Simulation summary

Compound	Symmetry	Case	Theory	Remark	Result
tetragonal Au1 Bi2 Ni9	P4/mmm	same cell size and shape as Ni₉AuSn₂	r2SCAN	-	density of states within about 0.4 eV of the Fermi level 0.839 states/eV per atom; spin polarisation near the Fermi level -32.57 %; largest spin moment on one atom 0.642 μB
orthorhombic O8 Ru2 Ta1 V1	Imm2	(010)-plane biaxial strain: +2.4%	TASK	-	density of states within about 0.4 eV of the Fermi level 0.430 states/eV per atom
orthorhombic As1 Hf2 Mg2 Sb1	Cmcm	under biaxial strain of +1% in the (001) plane, other dimensions fixed	PBEsol	-	density of states within about 0.4 eV of the Fermi level 0.421 states/eV per atom; energy relative to the unstrained cell 2.718 meV/atom; mean in-plane stress, positive in tension 2.026 GPa
orthorhombic As1 In6 Sb5	Pmmm	-	v2-sregTM	-	density of states within about 0.4 eV of the Fermi level 0.510 states/eV per atom
hexagonal Co2 Nb1	P6₃/mmc	-	HSE06	-	density of states within about 0.4 eV of the Fermi level 0.496 states/eV per atom; spin polarisation near the Fermi level -8.13 %; largest spin moment on one atom 2.039 μB
orthorhombic Al6 Hf1 Ti1 Tl4	Amm2	-	rMS-RPBEl	-	density of states within about 0.4 eV of the Fermi level 0.467 states/eV per atom
Pt3Ni5Ge3Si5	Cm	at 9 GPa	LDA	-	density of states within about 0.4 eV of the Fermi level 0.301 states/eV per atom
C8H6N2O2Te4	P-1	-	HSE06+D3(BJ)	-	density of states within about 0.4 eV of the Fermi level 0.058 states/eV per atom
tetragonal Au1 B1 F5	P4/n	-	r2SCAN-L	doubtful: differences from other cells or methods may come from unequal k-meshes, smearings or other settings	density of states within about 0.4 eV of the Fermi level 0.154 states/eV per atom
rhombohedral Al1 As4 In6 N3	R3m	-	vdW-DF	-	density of states within about 0.4 eV of the Fermi level 0.327 states/eV per atom
MoPdS4	P21/c	on the lattice of MoPdSe4	LAK	-	density of states within about 0.4 eV of the Fermi level 0.601 states/eV per atom
orthorhombic Ag1 Ba1 Bi1 Pd1 Sb1	Pma2	P = 1.5 GPa	PBEsol	-	density of states within about 0.4 eV of the Fermi level 0.383 states/eV per atom